Calculated properties

At the PET-OMat-S (machine-learned potential) level, the neutral point defect V_Mg in Cd2MgS3 [No. 156] (relative to the pure elements, supercell of 24 atoms) shows a defect formation energy of 5.54 eV.

According to DFT-PBE, Hg2ZnSSe2(010) [No. 8] (8.5 Å thin film) has a surface energy of 0.17 J/m².

At the DFT-PBE level, NaLiAl2S4 [No. 156] shows an energy of formation of -1.06 eV per atom.

According to DFT-PBEsol, FePtNi2(110) [No. 74] (4.2 Å thin film) has a density of states within about 0.2 eV of the Fermi level of 1.099 states/eV per atom, a spin polarisation near the Fermi level of -70.52 % and a largest spin moment on one atom of 2.975 μB.

At the r²SCAN+rVV10 level, a 2D sheet of 3R-molybdenum diselenide (2L) shows an electron affinity of 4.03 eV.

At the DFT-PBEsol level, the point defect Pb_Al (site 2 of 4) in TiTaAl4 [No. 38] (on 1 of 24 sublattice sites) shows a density of states within about 0.4 eV of the Fermi level of 0.456 states/eV per atom.

At the DFT-PBEsol level, Ni2AsBi [No. 187] shows a density of states within about 0.4 eV of the Fermi level of 0.606 states/eV per atom.

At the DFT-PBE level, L12 Ni3Mn [Pm-3m] shows a net moment of 1.16 μB per atom. Experimentally, it has a saturation moment per atom of 1.015 μB (ordered, annealed 3 weeks at 470 C, extrapolated to infinite field and 0 K, specific magnetization).